Calculated properties

Compound, Symmetry, Case, Theory, Volume [Å³/atom]
Co3Si, Pm-3m, spins alternating (111) planes, r²SCAN, 10.7